Formula; Case; Theory; Remark; Energy change from the bare film (per pair of charges put on the faces, taking up NH3, negative if favorable) [eV]
a free-standing (101) film of 8 cation layers cut from polar orthorhombic (Pca21) HfO2; polar axis c, with 1 × (NH2⁻ added on the positive face and H⁺ added on the negative face) per 36 Å² cell; r2SCAN on r2SCAN+rVV10 geometries; "not checked against measurements; the bare film is only metastable"; -2.756